{"formula": "Sr5PtAg2", "sg": "C2/c", "case": "Cd substituting for Ag, 25% Cd", "xc": "HSE06", "N(E) within ~0.4 eV of E_F [states/eV per atom]": 0.544}
{"formula": "SnGe2C3Si2", "sg": "P1, No. 1", "xc": "HSE06", "calculated energy gap [eV]": 0.6}
{"formula": "RuRh2", "sg": "P-3m1, No. 164", "xc": "PBEsol", "N(E) within ~0.4 eV of E_F [states/eV per atom]": 1.105}
{"formula": "LaAu4AgGa2(11-20)", "sg": "R-3m, No. 166", "case": "6.7 Å thick", "xc": "PBEsol", "surface energy [J m⁻²]": 0.9}
{"formula": "Li2ZnSiSe2Te2", "sg": "C2, No. 5", "xc": "PET-MAD-S 1.6+D3(BJ) (machine-learned potential)", "formation energy [eV per atom]": -0.8}
{"formula": "Pb2CdSSe2", "sg": "I4mm, No. 107", "xc": "HSE06", "formation energy [eV per atom]": -0.6}
{"formula": "LaPd3In2", "sg": "P63/mmc, No. 194", "xc": "PET-OMAD-S (machine-learned potential)", "formation energy [eV per atom]": -0.7}
{"formula": "TeSe2", "sg": "R-3m, No. 166", "xc": "TPSS", "calculated lowest direct bandgap [eV]": 0.229}